SrYCuTe2S (Cmcm) was studied in r²SCAN + spin-orbit coupling (remark: The undoped crystal's own electrons and holes change the coefficient by 10 μV/K or more up to 10¹⁸ per cm³ at 900 K, and the second set's often at heavier doping and lower temperature too. Those values hang on the gap, and on giving electrons and holes the same relaxation time. r2SCAN usually makes a gap too narrow. HSE06 gives these bands a gap of 1.04 eV), where its undoped Seebeck coefficient at 600 K in the density-of-states scattering model equals -230 uV/K and its undoped Seebeck coefficient at 900 K in the density-of-states scattering model equals -225 uV/K.

AlB2-type Ga$_2$Ba (P6/mmm) was studied in DFT (r2SCAN), where its plasma frequency along the a axis equals 3.4 eV and its ω$_p$ (E ∥ c) equals 1.7 eV.

BiTeSe (C2/m) was studied in HSE06 + spin-orbit coupling, where its undoped Seebeck coefficient at room temperature in the density-of-states scattering model equals 204 uV/K, its undoped Seebeck coefficient at 600 K in the density-of-states scattering model equals 44 uV/K and its undoped Seebeck coefficient at 900 K in the density-of-states scattering model equals 15 uV/K.

Within DFT (r2SCAN), HfGeSe (P4/nmm) is found to have a plasma frequency along the a axis of 3.2 eV and an ω$_p$ (E ∥ c) of 1.1 eV.